HSE06 hybrid DFT gives Mn_La in A-La2O3 (charge 0, spin 2, about C1 symmetry, nucleus: Mn with 4 O at 1.89 to 1.93 Å, part of the defect and with the most spin) (remark: transition-metal guests' couplings missed their lab check; the orbital term is left out, and may be large) a principal value of A(⁵⁵Mn) with the smallest absolute value of -22.0 MHz, a ⁵⁵Mn principal HFCC A_ii (intermediate in magnitude) of -22.1 MHz, a ⁵⁵Mn principal hyperfine coupling constant (largest in magnitude) of 50.2 MHz and a core-polarization (CP) term of the ⁵⁵Mn isotropic HFCC of -238 MHz.